Task: estimate the PET-OMat-S (machine-learned potential) result for BaSrMgIn (F-43m, #216).
Answer: longitudinal speed of sound in a polycrystal 3.211 km/s, transverse speed of sound in a polycrystal 1.872 km/s and elastic Debye temperature 185.2 K

Q: What does PBEsol give for NaSnSb (R3m, #160)?
A: The shear modulus (Hill average) is 12.82 GPa, the Young's modulus (Hill average) is 32.81 GPa, the elastic constant C11 is 52.96 GPa, the elastic constant C12 is 16.50 GPa, the elastic constant C13 is 16.69 GPa and the elastic constant C33 is 28.05 GPa.

Q: What does PBEsol give for YRuIr (Imma, #74)?
A: The calculated band gap is 0.0 eV.

Q: What does r2SCAN give for BeZn5SSe5 (Pm, #6)?
A: The shortest distance from Be to its first shell of neighbours is 2.165 Å and the longest distance from Be to its first shell of neighbours is 2.341 Å.

Task: estimate the LDA result for Ti (Fddd).
Answer: density of states within about 0.2 eV of the Fermi level 2.121 states/eV per atom and mean Fermi velocity 2.328 10⁵ m/s

Q: What does HSE06 give for Ba3SrGe2S8 (Pm, #6) (lattice parameters set to Ba3SrGe2Se8 values)?
A: The calculated band gap is 3.5 eV.

Q: What does MEAM (force field) give for CoNi5 (P4/mmm)?
A: The elastic constant C44 is 128.4 GPa, the Poisson's ratio (Hill average) is 0.292, the longitudinal speed of sound in a polycrystal is 5.994 km/s, the transverse speed of sound in a polycrystal is 3.250 km/s and the elastic Debye temperature is 486.3 K.

Task: estimate the PBEsol result for Mg6SiO8 (Fm-3m).
Answer: mean electron mass 0.37 electron masses